Computed values

Within r2SCAN with HSE06 band edges, Ru on Zn's site in Zn4SeS3 (P-43m) (an ordered alloy) is found to have a zero phonon line (electron capture at charge +1) of 1.74 eV, a relaxation energy (electron capture at charge +1) of 0.33 eV, a mean phonon energy (electron capture at charge +1) of 32 meV, a lower bound on the Huang Rhys factor (electron capture at charge +1) of 10.5, a classical barrier to nonradiative capture (electron capture at charge +1) of 1.49 eV and an emission width at 300 K (electron capture at charge +1) of 0.33 eV.
The reaction O-H* + O-Ni(acac)* → (O)2Ni* + Hacac (later ligand exchange; following O-H* + Ni(acac)2 → O-Ni(acac)* + Hacac; the grafted Ni is bonded to one O, one OH and one Si of the surface) on amorphous SiO2 surface with an OH density of 4.1 nm⁻² (1.45 nm² simulation cell) was studied in transition-state theory on r2SCAN+rVV10 (remark: this method missed its lab check on barriers; a second program differs on some of this step's energies; a spin crossing wasn't calculated; a structure isn't fully relaxed; one patch of a glass that a learned potential made; the products lie above the transition state), where its log10 of the rate constant of crossing the barrier in s⁻¹ (100 °C) equals 3.3, its log10 of the rate constant of crossing the barrier in s⁻¹ (200 °C) equals 5.2, its log10 of the rate constant of crossing the barrier in s⁻¹ (300 °C) equals 6.5 and its log10 of the rate constant of crossing the barrier in s⁻¹ (400 °C) equals 7.3.
the reaction CH3C(O)OOH + Si(OH)3(Si(GeH3)(SiH3)2) ⟶ CH3COOH + Si(OH)3(OSi(GeH3)(SiH3)2) (aqueous) (1 M undissociated species in pure water, implicit solvent only) was studied in PBE0-D3(BJ)/SMD//B3LYP-D4 (remark: checked against only a few measurements), where its Gibbs energy of reaction at 25 °C equals -488.5 kJ/mol.
an unsupported (101) nanosheet comprising 8 cationic layers of orthorhombic Pca21-Hf0.5Zr0.5O2 (polar c axis, layer-by-layer Hf/Zr ordering, coverage of 1 H2O on each face with 1 H⁺ relocated from the positive to the negative face, both per 37 Å²) was studied in HSE06 on r2SCAN+rVV10 geometries (remark: not checked against measurements; the bare film is only metastable), where its energy change from the bare film (per cell, taking up H2O, negative if favorable) equals -4.361 eV.
a Ge dangling bond (backed by two Si and one Ge) with N in place of the Ge near the interface of SiO2 on relaxed Si0.5Ge0.5(001) (within Si0.5Ge0.5, 1.4 Å from interface no. 1) was studied in HSE06 hybrid DFT (remark: one site in one model), where its net spin moment (charge state 0) equals 0.00 μB, its length of the N atom's shortest bond, to Si (charge state 0) equals 1.786 Å and its intrinsic atomic orbital (IAO) charge of the N atom (charge state 0) equals -0.95 e.
the gas-phase dissociation Fe(chd)(CO)3 → Fe(chd)(CO)2 + CO (chd: 1,3-cyclohexadiene) was studied in B2GP-PLYP-D3(BJ)//ωB97X-D3(BJ) (remark: not checked against measurements; a ground state's spin is unsure), where its bond dissociation energy at 0 K equals 2.68 eV.
Within B3LYP-D4/C-PCM, the aqueous cleavage of the Si-O bond of Si(CH3)2-O in the ring Si(CH3)2O(SiH2O)3 (a cluster model of a low-k organosilicate) by OH⁻ (explicit solvation by 3 further H2O, 1 mol dm⁻³ etchant, by an associative mechanism) (remark: this method missed its lab check) is found to have a Gibbs energy rise at 25 °C (between the two points that set ωB97M-V's barrier) of 76.6 kJ/mol.
Within r2SCAN+rVV10 with HSE06 band edges, interstitial Mn in ZnTe (F-43m) (with the pure elements as reservoirs) (remark: a lower state may be missing; the guest may have taken a host atom's site; not checked against measurements) is found to have a formation energy with Fermi level in mid gap of 1.65 eV and a most stable charge with Fermi level in mid gap of 1 e.
An Ag–N defect pair (Ag_Zn–N_O) in wurtzite zinc(II) oxide (charge +3, spin 1/2, about Cs symmetry, nucleus: Zn with 4 O at 1.91 to 2.00 Å, 4.39 Å from the atom with the most spin, mean of 2 alike) was studied in r2SCAN on HSE06 geometries (remark: the isotropic part lacks core polarization), where its isotropic ⁶⁷Zn hyperfine coupling a equals 1.05 MHz and its axial ⁶⁷Zn hyperfine coupling b (A∥ = a + 2b) equals 0.10 MHz.
The ligand transfer O* + SOBr2 → O-SOBr* + Br*, which hands Br to a top Mg atom (originally bonded to 5 O) on adsorbate-free MgO(100) (in-plane supercell area: 1.41 nm2) was studied in HSE06-D3(BJ)//r2SCAN+rVV10 (remark: not checked against measurements; the ligand ends on another atom), where its reaction energy (from the separated reactants to the product) equals -1.82 eV.
A Cl–Re defect pair (Cl_S–Re_Mo) in 2H-molybdenum(IV) sulfide (P6_3/mmc) (2H polytype, at the measured lattice, charge 0, atom: Mo with 5 S at 2.39 to 2.41 Å and 1 Cl at 2.49 Å, 2.5 Å from the defect) was studied in r2SCAN meta-GGA, where its Bader charge of Mo (ground state) equals 1.26 e and its change in the Bader charge of Mo (from the perfect crystal) equals 0.02 e.
An O atom (bonded to 2 In and 1 Ga; 3.24 Å from the defect) at interstitial H (charge -1; as H on metal; nearest metals In at 1.8 Å, In at 2.0 Å, Zn at 2.4 Å, Zn at 2.7 Å and In at 3.2 Å) in amorphous In-Ga-Zn-O (In:Ga:Zn = 2:1:2) was studied in r2SCAN meta-GGA (remark: not checked against measurements; a learned potential made the glass; usually not the lowest form at this charge; without the cell's charged background, about 0.2 eV higher per unit of positive charge; with the core hole its sign may differ), where its initial-state O 1s binding-energy shift (relative to its element's mean in the defect-free film) equals 0.04 eV and its initial-state O 1s binding-energy shift (relative to the same atom without the defect) equals -0.20 eV.
An ordered monolayer of the amine C12H27N (R-NH2 → RNH2*, R = dodecyl) on bare (10-10)-oriented ruthenium surface (molecules packed at 3.49 per nm², 2 to a cell) was studied in rev-vdW-DF2 (remark: this kind of calculation missed its lab check), where its monolayer thickness (from the uncoated surface's top atom to the molecules', not counting H) equals 11.2 Å.
Within r2SCAN+rVV10 on r2SCAN geometries, cleavage through a sheet of Ni on Mo sites in the (001) plane of tetragonal MoSi2 (molybdenum disilicide) (I4/mmm) (C11b-type structure, Ni coverage 2.44 nm⁻² (1 per 4 in-plane primitive cells), neutral supercell, cut across a 1.33 Å interplanar gap, both faces Si-terminated) (remark: not checked against measurements) is found to have a change in the relaxed work of separation per Ni atom (its segregation energy from the crystal to the new surface, negative if it embrittles) of -2.19 eV, a relative change in the relaxed work of separation (from the pure crystal's) of -15.6 % and a relaxed work of separation (both faces together) of 4.62 J/m².
Within RPBE on r2SCAN geometries, an Hf atom dissolved interstitially in amorphous W50Si20N30 (relaxation started from the biggest holes in the network, averaged over sites) (remark: the same calculation in r2SCAN missed its lab check; a learned potential made the glass; other atoms move most in some hops; some hops end in hardly any well; the glass settled further at some sites; some hops don't start from their lowest state; single hops understate the barrier to diffusion) is found to have a barrier of the easiest single hop of 1.71 eV and a solution energy at the easiest hop's saddle (against bulk Hf) of 0.30 eV.
Within TASK, an O monovacancy near the interface of ZnO(11-20) capped with amorphous Al2O3 (distance to interface 1 = 4.2 Å, in a-Al2O3, Al coordination number 3) (remark: one site in one model; a lower structure may be missing; the same calculation in HSE06 missed its lab check) is found to have an effective correlation energy U (charge +1) of -1.79 eV.
A Zn atom (bonded to 4 O at 1.88 to 2.02 Å; 5.0 Å from the defect's centre; 6.9 Å into the amorphous InGaZn4O7 from the other interface) at N on O's site with added H (charge +6; 4.0 Å into the amorphous InGaZn4O7 from the interface) in a stack of amorphous InGaZn4O7 capped with amorphous HfO2 was studied in PBEsol ΔSCF on HSE06 geometries (remark: atoms' shifts narrowly missed their lab check; one small model of the interface; includes a wider rearrangement of the stack; an unsure alignment; atoms move off their sites), where its core-level Zn 2p binding-energy shift (relative to the mean line inside the amorphous InGaZn4O7 without the defect) equals 0.04 eV, its initial-state part of the Zn 2p shift (relative to the mean line inside the amorphous InGaZn4O7 without the defect) equals 0.16 eV and its final-state (screening) part of the Zn 2p shift (relative to the mean line inside the amorphous InGaZn4O7 without the defect) equals -0.12 eV.
the aqueous-phase hydrolysis of the Ga-P linkage by water in the Ga(OH)2(H2O)-PH2 cluster representing GaP (1 extra explicit H2O, pure water, hydrolysis) was studied in ωB97M-V/SMD//B3LYP-D4 (remark: this method missed its lab check; in ωB97M-V/SMD it lies below a neighboring minimum, so is no barrier from that side; includes the metal's uptake of water; the metal may hold too few waters), where its Gibbs energy of the second transition state relative to the separated reactants (Ga-P breaks, 25 °C) equals 11.6 kJ/mol.
Within r2SCAN ΔSCF on r2SCAN+rVV10 geometries, an F atom (bonded to Mo, and to La of the surface) of intact adsorbed MoF6 on hexagonal La2O3 with a bare (0001) surface (coverage = 0.83/nm2) (remark: not checked against measurements; partly dissociated, with a bond stretched by over 18%; at best metastable, as a reacted form is lower; a bond of the surface opens; a little less sure, as it converged slowly) is found to have a core-level F 1s binding-energy shift (relative to F bonded to Mo in gaseous MoF6) of -3.93 eV and a final-state (screening) part of the F 1s shift (relative to F bonded to Mo in gaseous MoF6) of -1.18 eV.
Within HISS, an O vacancy with added F near the interface of Al2O3 on GaAs(001) terminated by Ga (0.1 Å into the amorphous Al2O3 from interface 1, the upper cation-terminated (001) face of GaAs against Al2O3) (remark: one site in one model; a metastable level in HSE06; the same calculation in HSE06 missed its lab check) is found to have a transition level above valence band of GaAs (0/-1) of 0.73 eV.
A substitutional Ag impurity at the Ti site in tetragonal barium titanium oxide (chemical potentials referenced to the elemental phases) was studied in HSE06 hybrid DFT (remark: the perfect host is probably unstable at 0 K; a hybrid suits this metal reservoir poorly; not checked against measurements), where its formation energy with Fermi level in mid gap equals 10.22 eV, its most stable charge with Fermi level in mid gap equals -3 e, its formation energy with Fermi level at valence band top (charge +1) equals 11.85 eV, its formation energy with Fermi level at valence band top (charge 0) equals 12.24 eV, its formation energy with Fermi level at valence band top (charge -1) equals 12.68 eV and its formation energy with Fermi level at valence band top (charge -2) equals 13.65 eV.
the gas-phase proton-transfer reaction TaCl3I2 + HI → TaCl2I3 + HCl was studied in ωB97X-D3(BJ), where its reaction entropy at 298 K and 1 bar equals -12.8 J/(mol K) and its zero-point contribution to the reaction enthalpy equals 1.9 kJ/mol.
A substitutional vanadium impurity at the Li site in rhombohedral LN (R3c) was studied in HSE06 hybrid DFT, where its distance from the V atom to its nearest neighbour, O (charge +4) equals 1.75 Å, its displacement of the V atom from the lattice site (charge +4) equals 0.07 Å, its distance from the V atom to its nearest neighbour, O (charge +3) equals 1.77 Å, its displacement of the V atom from the lattice site (charge +3) equals 0.16 Å, its distance from the V atom to its nearest neighbour, O (charge +2) equals 1.96 Å and its displacement of the V atom from the lattice site (charge +2) equals 0.14 Å.
Re on Si's site at the 90° Shockley partial in cubic Si (silicon) (Fd-3m) (Burgers vector 1/6⟨112⟩, line along ⟨110⟩, glide plane (111), core structure: glide set, with the double-period reconstruction, one defect per 15.4 Å of line) was studied in r2SCAN meta-GGA, where its distance from Re to its nearest atom (at the core, charge -1) equals 2.31 Å, its Löwdin charge of Re (at the core, charge -1) equals 0.10 e, its distance of its best site from the core's centre (charge -1) equals 0.1 Å and its excess Voronoi volume of its best site in the clean core (charge -1) equals 2.3 %.
splitting of Mo(CO)6* into Mo(CO)5* and CO* on the (321) face of molybdenum with preadsorbed hydrogen at 10.8 × 10¹⁴ cm⁻² (periodic surface cell of 1.67 square nanometres) was studied in rev-vdW-DF2 (remark: the saddle has no imaginary mode on a rigid slab), where its Mo-C distance in the transition state (breaking bond) equals 2.56 Å, its net Bader charge on the adsorbate in the transition state equals -3.42 e and its zero-point correction to the forward barrier equals -0.01 eV.
the H3O⁺-promoted hydrolysis of the Si–N bond of the Si3N4 model cluster SiF3-N(SiH3)2 in water (explicit solvation by 2 further H2O, 1 mol dm⁻³ etchant, by an associative mechanism) was studied in ωB97M-V/SMD//B3LYP-D4 (remark: this method missed its lab check), where its Gibbs energy of the fourth transition state relative to the separated reactants (Si-N breaks, 25 °C) equals 39.5 kJ/mol and its Gibbs energy of the product complex relative to the separated reactants (25 °C) equals -6.8 kJ/mol.
gaseous W(CO)(N2) (name: carbonyl(dinitrogen)tungsten) was studied in binary-encounter-Bethe (BEB) theory on G0W0 levels//ωB97X-D3(BJ) (remark: not checked against measurements; a ground state's spin is unsure), where its total electron-impact ionization cross section at 50 eV equals 13.5 Å², its total electron-impact ionization cross section at 70 eV equals 14.0 Å², its total electron-impact ionization cross section at 100 eV equals 13.5 Å², its total electron-impact ionization cross section at 200 eV equals 10.8 Å², its total electron-impact ionization cross section at 500 eV equals 6.40 Å² and its total electron-impact ionization cross section at 1000 eV equals 3.90 Å².
F_O-doped α-Ga2O3 (R-3c) at 2.08% O-site occupancy (1.3×10^21 cm^-3) (regularly spaced neutral dopants, constrained to the pristine r2SCAN cell, no SO coupling) was studied in TASK on r2SCAN geometries (remark: the same calculation in HSE06 missed its lab check), where its calculated change in the band gap on doping (between the host-like band edges) equals -0.076 eV.
An As vacancy in B3 aluminum arsenide (spin magnetic moments of 1 and 0 μB in charge states +2 and +1, respectively) was studied in DD-r2SCAN (remark: one charge is never the lowest (negative U); other motions may carry the capture; such barriers missed their lab check, and real ones can be far lower), where its Marcus capture barrier (electron capture at charge +2) equals 0.68 eV.
Within harmonic transition-state theory on rev-vdW-DF2, AlClF2* → AlF2* + Cl* on Al/Ru-terminated RuAl(110) (remark: this method missed its lab check on barriers) is found to have a log10 of the forward rate constant in s⁻¹ (200 °C) of 11.5, a log10 of the forward rate constant in s⁻¹ (300 °C) of 11.7, a log10 of the forward rate constant in s⁻¹ (400 °C) of 11.9, a log10 of the backward rate constant in s⁻¹ (300 °C, per site at unit coverages) of 11.5 and a log10 of the reaction probability per collision from the gas (300 °C) of 0.0.
cyclo[CCCHCHCH] on Al/Cu-terminated (101)-oriented theta-CuAl2 was studied in optB88-vdW//rev-vdW-DF2 (remark: the same calculation in rev-vdW-DF2 missed its lab check), where its formation energy (against CH4(g) and H2(g)) equals 6.16 eV.
An In atom (bonded to 5 O; 3.99 Å from the defect) at an O vacancy holding two H (charge +2; as one H on metal and a hydroxyl; the missing O was bonded to 2 Ga and 1 Zn; nearest metals Ga at 1.8 Å, Ga at 1.9 Å, Zn at 2.6 Å, Ga at 2.9 Å and Ga at 3.7 Å) in amorphous In-Ga-Zn-O (In:Ga:Zn = 1:4:1) was studied in r2SCAN meta-GGA (remark: such values missed their lab check, which had only other elements; a learned potential made the glass), where its quadrupole coupling C_Q of ¹¹⁵In equals -136 MHz and its field-gradient asymmetry η equals 0.40.